diamond cubic Si, interstitial Ir atom, charge 0, spin 1/2, about Cs symmetry, nucleus: Si with 4 Si at 2.35 to 2.37 Å, 3.8 Å from the atom with the most spin, mean of 2 alike
functional: PBEsol on HSE06 geometries
site spin magnetisation (Voronoi-cell integration): 0.015 electrons

zincblende Si0.5Ge0.5, Cu substitutional on Si, an ordered alloy, charge -2, spin 1/2, about Cs symmetry, nucleus: Si with 4 Ge at 2.39 to 2.41 Å, 5.96 Å from the atom with the most spin
functional: PBEsol on HSE06 geometries
site spin magnetisation (Voronoi-cell integration): 0.011 electrons

cassiterite (SnO2), vacancy–vacancy complex (V_O–V_Sn), charge -1, spin 1/2, about C1 symmetry, nucleus: Sn with 6 O at 2.02 to 2.08 Å, 3.93 Å from the atom with the most spin
functional: DFT-HSE06
site spin magnetisation (Voronoi-cell integration): 0.000 electrons

alpha-quartz SiO2 [#154], B–Mg complex (B_Si–Mg_Si), charge -2, spin 1/2, about C1 symmetry, nucleus: Si with 4 O at 1.59 to 1.63 Å, 3.09 Å from the atom with the most spin
functional: DD-PBE0 on HSE06 geometries
site spin magnetisation (Voronoi-cell integration): -0.001 electrons

4H-SiC [P63mc], Mg on Si's site, 4H polytype, charge +1, spin 3/2, on the quasi-cubic site of Si, about C3v symmetry, nucleus: Si with 4 C at 1.86 to 1.90 Å, 1.86 Å from the atom with the most spin, mean of 6 alike
functional: DD-PBE0 on HSE06 geometries
site spin magnetisation (Voronoi-cell integration): 0.006 electrons

monoclinic HfO2 [#14], In substitutional on Hf, charge +1, spin 1, about C1 symmetry, nucleus: Hf with 7 O at 2.04 to 2.20 Å, 2.14 Å from the atom with the most spin
functional: DFT-HSE06
remark: a lower, rearranged state exists
site spin magnetisation (Voronoi-cell integration): -0.016 electrons
net s-electron spin within the atom's projector augmented-wave sphere: -0.001 electrons
l = 1 component of the spin population in the atom's PAW sphere: -0.001 electrons
d-projected spin magnetization within the atom's PAW sphere: -0.016 electrons

β-Si3N4 [#176], Si vacancy, charge 0, spin 1, about Cs symmetry, nucleus: Si with 4 N at 1.70 to 1.74 Å, 1.7 Å from the atom with the most spin, mean of 2 alike
functional: DFT-HSE06
site spin magnetisation (Voronoi-cell integration): 0.006 electrons
net s-electron spin within the atom's projector augmented-wave sphere: -0.004 electrons
l = 1 component of the spin population in the atom's PAW sphere: -0.007 electrons
d-projected spin magnetization within the atom's PAW sphere: 0.009 electrons

zinc-blende GaAs [F-43m], vacancy of Ga next to interstitial H, charge -1, spin 1/2, about Cs symmetry, nucleus: Ga with 4 As at 2.46 to 2.49 Å, 2.47 Å from the atom with the most spin, mean of 2 alike
functional: DFT-HSE06
remark: probably depends on the cell's size
site spin magnetisation (Voronoi-cell integration): 0.031 electrons
net s-electron spin within the atom's projector augmented-wave sphere: 0.001 electrons
l = 1 component of the spin population in the atom's PAW sphere: 0.021 electrons
d-projected spin magnetization within the atom's PAW sphere: 0.006 electrons